Calculated properties

According to r2SCAN, orthorhombic NiPdRhTi (space group Pmmm) has a resistivity times mean free path along worst axis of 17.6 ×10⁻¹⁶ Ω m² and a spin polarisation of current of -24 %.

According to r2SCAN, orthorhombic BaBi2O5 (space group Cmcm) has a resistivity times mean free path along worst axis of 945 ×10⁻¹⁶ Ω m².

According to r2SCAN, orthorhombic Ca2Mg2Y3 (space group Cmmm) has a resistivity times mean free path along worst axis of 48.6 ×10⁻¹⁶ Ω m² and a spin polarisation of current of -1 %.

According to r2SCAN+rVV10, rhombohedral As3La8SSe4 (space group R-3m) has a resistivity times mean free path along worst axis of 23.6 ×10⁻¹⁶ Ω m².

According to r2SCAN+rVV10, hexagonal BiCu2Te2 (space group P63/mmc) has a resistivity times mean free path along worst axis of 26.5 ×10⁻¹⁶ Ω m².

At the r2SCAN level, rhombohedral Ir3Sc2Zr2 (space group R-3m) shows a resistivity times mean free path along worst axis of 29.9 ×10⁻¹⁶ Ω m².

At the r2SCAN level, orthorhombic Al5La2Ni3 (space group Cmc21) shows a resistivity times mean free path along worst axis of 39.6 ×10⁻¹⁶ Ω m².

According to r2SCAN, orthorhombic Ba3CaSn3 (space group Cmcm) has a resistivity times mean free path along worst axis of 458 ×10⁻¹⁶ Ω m².

At the r2SCAN level, hexagonal RhScSn (space group P-62m) shows a resistivity times mean free path along worst axis of 24.8 ×10⁻¹⁶ Ω m².

According to r2SCAN, orthorhombic La3Pt3Zn (space group Cmcm) has a resistivity times mean free path along worst axis of 32.1 ×10⁻¹⁶ Ω m².

According to r2SCAN, TiTa4Nb4 (space group I4/mmm) has a resistivity times mean free path along worst axis of 9.92 ×10⁻¹⁶ Ω m².

At the r2SCAN level, Sr2Zn15In2 (space group R-3m) shows a resistivity times mean free path along worst axis of 23.7 ×10⁻¹⁶ Ω m².

At the r2SCAN level, tetragonal InRh4Ti5 (space group P4/mmm) shows a resistivity times mean free path along worst axis of 43.4 ×10⁻¹⁶ Ω m².

According to r2SCAN, orthorhombic AlLaMg (space group Imma) has a resistivity times mean free path along worst axis of 27.8 ×10⁻¹⁶ Ω m².

At the r2SCAN level, orthorhombic CuFe2Pt (space group Cmmm) shows a resistivity times mean free path along worst axis of 10.5 ×10⁻¹⁶ Ω m² and a spin polarisation of current of 52 %.

According to r2SCAN, hexagonal AcGaPd (space group P-6m2) has a resistivity times mean free path along worst axis of 13.6 ×10⁻¹⁶ Ω m².

At the r2SCAN level, tetragonal Bi2MgPd9 (space group P4/mmm) shows a resistivity times mean free path along worst axis of 46.2 ×10⁻¹⁶ Ω m².

At the r2SCAN level, hexagonal PTa (space group P-6m2) shows a resistivity times mean free path along worst axis of 61.4 ×10⁻¹⁶ Ω m².

According to r2SCAN, orthorhombic AgCa2Sr (space group Pnma) has a resistivity times mean free path along worst axis of 34.8 ×10⁻¹⁶ Ω m² and a spin polarisation of current of 15 %.

At the r2SCAN level, monoclinic AgIn3Sr2 (space group Cm) shows a resistivity times mean free path along worst axis of 33.3 ×10⁻¹⁶ Ω m².

At the r2SCAN level, orthorhombic CaMg3Zn4 (space group Pmma) shows a resistivity times mean free path along worst axis of 13.6 ×10⁻¹⁶ Ω m².

According to r2SCAN, La3Rh2Ge4 (space group C2/m) has a resistivity times mean free path along worst axis of 40.3 ×10⁻¹⁶ Ω m².

At the r2SCAN level, triclinic Nb2Ta5Ti5 (space group P-1) shows a resistivity times mean free path along worst axis of 10.7 ×10⁻¹⁶ Ω m².

At the r2SCAN level, trigonal Ir2La3 (space group P-3m1) shows a resistivity times mean free path along worst axis of 19.5 ×10⁻¹⁶ Ω m².